First-principles data

| compound | space group | theory | remark | heat of formation [eV per atom] |
|---|---|---|---|---|
| monoclinic Ti2ZrMoC4 | C2/m | HSE06 | - | -0.7 |
| orthorhombic SiSeS | Pccm | MACE-MPA-0 (machine-learned potential) | doubtful: it includes the strain energy of another functional's geometry | -0.6 |